crystal & space group & system & method & ΔM$_{tot}$ per vacancy [μB] \\
\hline
Sc$_2$OsRh & Fm$\bar{3}$m & neutral rhodium vacancy & r2SCAN & 0.00 \\